Compound  Symmetry  System  Functional  Result
CuAu-I-type PtMn  -  Ir substituting for Pt (IrPt), 1 in 16  PBEsol+DMFT  largest lasting moment of a d shell in the paramagnet 3.745 μB; largest instantaneous moment of a d shell 3.878 μB
Ca2LaRuO6  R-3  -  PBEsol+DMFT  largest lasting moment of a d shell in the paramagnet 2.432 μB; largest instantaneous moment of a d shell 2.734 μB
TiW$_2$NbO$_8$  Cmm2, #35  -  PBEsol+DMFT  largest lasting moment of a d shell in the paramagnet 0.083 μB; largest instantaneous moment of a d shell 1.416 μB; mass enhancement of the quasiparticles 1.034
FeCr$_2$Se$_4$  C2/m, #12  (110) face, 13.6 Å film  PBEsol+DMFT  largest lasting moment of a d shell in the paramagnet 3.452 μB; largest instantaneous moment of a d shell 3.684 μB
Ni$_3$Co$_4$Ru  P4/mmm, #123  -  PBEsol+DMFT  largest lasting moment of a d shell in the paramagnet 0.771 μB; largest instantaneous moment of a d shell 1.615 μB; mass enhancement of the quasiparticles 2.140
IrPt$_4$Ni$_5$  P4/mmm, #123  -  PBEsol+DMFT  largest lasting moment of a d shell in the paramagnet 0.301 μB; largest instantaneous moment of a d shell 1.065 μB
YMnCrSi$_2$  I-4m2, #119  -  PBEsol+DMFT  largest lasting moment of a d shell in the paramagnet 2.612 μB; largest instantaneous moment of a d shell 3.129 μB
ordered Ta$_{0.5}$Nb$_{0.5}$P  Pc, #7  -  PBEsol+DMFT  largest lasting moment of a d shell in the paramagnet 0.012 μB; largest instantaneous moment of a d shell 1.712 μB; mass enhancement of the quasiparticles 1.040